Task: estimate the r2SCAN meta-GGA result for triclinic trinickel phosphide (P1, no. 1).
Answer: density of states within about 0.4 eV of the Fermi energy 0.601 states/eV per atom

Q: What does GGA-PBEsol give for neutral Vac_Pd in CsCl-type YbPd (32-atom cell) (remark: doubtful: the average over energy may be far from the value at the Fermi level itself, and can even change the other way)?
A: The density of states within about 0.4 eV of the Fermi energy is 8.586 states/eV per atom.

Task: estimate the HSE06 hybrid DFT result for monoclinic La₃PSe₂ (C2/m, no. 12).
Answer: density of states within about 0.4 eV of the Fermi energy 0.370 states/eV per atom

Task: estimate the HSE06 hybrid DFT result for Sc substituting for Yb in Yb3PbO (Pm-3m) (4.17% Sc) (remark: doubtful).
Answer: density of states within about 0.4 eV of the Fermi energy 0.085 states/eV per atom

Task: estimate the GGA-PBEsol result for N substituting for C in Si5C (Cmc21) (1 in 6).
Answer: density of states within about 0.4 eV of the Fermi energy 0.126 states/eV per atom

Q: What does GGA-PBEsol give for trigonal Y₂RhGa₆ (P-3, no. 147)?
A: The density of states within about 0.4 eV of the Fermi energy is 0.547 states/eV per atom.

Task: estimate the r2SCAN+SOC result for a neutral W-on-Ta antisite in Ta2WMo (Fm-3m) (32-atom cell).
Answer: density of states within about 0.4 eV of the Fermi energy 0.692 states/eV per atom

Task: estimate the DFT-LDA result for a neutral Nb vacancy (next to 3 Nb and 5 Ru) in Nb2Ru (P-3m1) (54-atom cell).
Answer: density of states within about 0.4 eV of the Fermi energy 0.662 states/eV per atom